compound  symmetry  system  functional  result
IrRh8  I4/mmm  -  PET-OMAD-S (machine-learned potential)  C44 210.1 GPa; Voigt-Reuss-Hill Poisson ratio ν$_{VRH}$ 0.231; longitudinal wave speed c$_L$ in a polycrystal 6.212 km s⁻¹; transverse elastic wave velocity in the polycrystal 3.674 km s⁻¹; Debye characteristic temperature from elastic data 508.3 K
Y2PtTe  R-3m  (10-10) surface, 10.6 Å film  r²SCAN  E$_{surf}$ 1.12 J/m2
hexagonal ordered In$_{1.5}$Al$_{0.5}$O$_3$  P$\bar{6}$m2  -  r2SCAN+rVV10  enthalpy of formation -2.17 eV atom⁻¹
rhombohedral TiMoC  R3m  Cr-for-Mo substitution (site 2 of 2), 1-in-8 replacement  MS-PBEl  mean density of states in a window of roughly ±0.4 eV centred on E$_F$ 0.721 states/eV per atom